First-principles data

Task: estimate the r2SCAN meta-GGA result for HfSnS₂ [R-3m, No. 166].
Answer: DOS near EF (about ±0.2 eV) 0.446 states/eV per atom, average Fermi velocity 6.895 10⁵ m/s, directionally averaged bare plasma frequency 5.262 eV, Drude plasma frequency for light polarized in the basal plane 5.942 eV, c-axis unscreened plasma energy 3.530 eV and direction-averaged resistivity scaling figure of merit (ρ0λ) 13.86 10⁻¹⁶ Ω m²

Q: What does HSE06 hybrid DFT give for Ti₃SnC [Pm-3m, No. 221]?
A: The DOS near EF (about ±0.2 eV) is 0.601 states/eV per atom, the elastic tensor component C11 is 117.7 GPa, the elastic tensor component C12 is 191.9 GPa and the elastic tensor component C44 is 4.36 GPa.

Task: estimate the HISS result for V₄AlMo₃ [Fmmm, No. 69].
Answer: DOS near EF (about ±0.2 eV) 0.437 states/eV per atom

Q: What does DFT (PBEsol) give for BaSrPtSi [R3m, No. 160] (on the lattice of BaSrPtGe)?
A: The DOS near EF (about ±0.2 eV) is 0.678 states/eV per atom, the average Fermi velocity is 2.542 10⁵ m/s, the directionally averaged bare plasma frequency is 2.197 eV, the Drude plasma frequency for light polarized in the basal plane is 2.677 eV, the direction-averaged resistivity scaling figure of merit (ρ0λ) is 48.61 10⁻¹⁶ Ω m² and the (ρλ)_ab is 33.81 10⁻¹⁶ Ω m².

Q: What does r2SCAN meta-GGA give for trinickel carbide [R-3c, No. 167] (+2% biaxial strain in the (10-10) plane, other dimensions held)?
A: The DOS near EF (about ±0.2 eV) is 0.640 states/eV per atom, the E(ε) − E(0) is 10.56 meV atom⁻¹ and the average in-plane stress (tensile positive) is 8.364 GPa.

Task: estimate the DFT-LDA result for Hf₂ZrCu [P4/mmm, No. 123].
Answer: DOS near EF (about ±0.2 eV) 0.801 states/eV per atom and average Fermi velocity 2.787 10⁵ m/s

Task: estimate the rSCAN result for AuInGa2 [P4/mmm] (on the lattice of AuInSn2).
Answer: DOS near EF (about ±0.2 eV) 0.451 states/eV per atom

Task: estimate the r2SCAN meta-GGA result for Cs2ZnF5 [P4/mmm] (+1% biaxial strain in the (001) plane) (remark: doubtful: the average over energy may be far from the value at the Fermi level itself, and can even change the other way).
Answer: DOS near EF (about ±0.2 eV) 0.872 states/eV per atom

Task: estimate the HSE06 hybrid DFT result for Ga₃AlN₂As₂ [Fmm2, No. 42].
Answer: DOS near EF (about ±0.2 eV) 0.079 states/eV per atom

Task: estimate the DFT (PBEsol) result for GeSi₃C₆ [Cm, No. 8] (at 15 GPa).
Answer: DOS near EF (about ±0.2 eV) 0.166 states/eV per atom

Q: What does r2SCAN meta-GGA give for Ti₆PdIn [Pm-3, No. 200] (remark: doubtful: the average over energy may be far from the value at the Fermi level itself, and can even change the other way)?
A: The DOS near EF (about ±0.2 eV) is 1.139 states/eV per atom.

Q: What does HSE06 hybrid DFT give for SrSiP [P4/nmm]?
A: The DOS near EF (about ±0.2 eV) is 0.243 states/eV per atom.

Q: What does LDA+SOC give for Pt₂CoNi [C2/m, No. 12]?
A: The DOS near EF (about ±0.2 eV) is 1.250 states/eV per atom, the maximum atom-resolved spin moment is 1.850 μ_B and the magnitude of the largest atomic orbital magnetic moment is 0.060 μ_B.

Q: What does HSE06 hybrid DFT give for PtRh₂ [Cmcm, No. 63]?
A: The DOS near EF (about ±0.2 eV) is 1.587 states/eV per atom.

Q: What does r²SCAN+SOC give for ZrAl [Pnma, No. 62]?
A: The DOS near EF (about ±0.2 eV) is 0.429 states/eV per atom.

Q: What does SCC-DFTB (tight binding) give for Ag [Fm-3m] (-1.5% biaxial strain in the (111) plane)?
A: The DOS near EF (about ±0.2 eV) is 0.332 states/eV per atom, the average Fermi velocity is 11.77 10⁵ m/s, the E(ε) − E(0) is 3.955 meV atom⁻¹ and the average in-plane stress (tensile positive) is -2.334 GPa.